Simulation summary

## individual Mn atom on an uncovered InP(110) substrate
r²SCAN+rVV10 results
remark: the adatom is metastable, as it's lower once it enters or rearranges the surface
nearest-neighbor P distance at the lowest-energy site: 2.59 Å
elevation above the unadsorbed surface's outermost atom at the energetically lowest site: 0.27 Å
atoms-in-molecules (AIM) charge at the lowest-energy site: 0.82 e
unsigned Hirshfeld spin moment of the adatom in its ground-state adsorption site: 4.59 Bohr magnetons